Formula & Space group & Case & Functional & Remark & Result \\
\hline
Ag2LaSn2 & I4/mmm, #139 & - & r²SCAN & - & unit-cell parameter a 4.565 Å; unit-cell edge length c 11.85 Å \\
MnGa6 & Cmcm & Li substituting for Ga (site 2 of 3), 1 in 24 & r²SCAN & doubtful & unit-cell parameter a 7.602 Å; b-axis length 6.658 Å; unit-cell edge length c 8.985 Å; ⟨d⟩ from the doped site to its 11 NNs 2.785 Å; lattice volume change on a per-atom basis 5.312 % \\
Br4Cl2Rb2Te & I4/m, #87 & - & r²SCAN & - & unit-cell parameter a 7.624 Å; unit-cell edge length c 10.54 Å; mass density 3.736 g/cm3; mean nearest-neighbour distance 2.883 Å; shortest interatomic distance 2.549 Å \\
ordered ZnS0.75Te0.25 & R3m, #160 & - & r²SCAN & - & unit-cell parameter a 3.942 Å; unit-cell edge length c 77.34 Å \\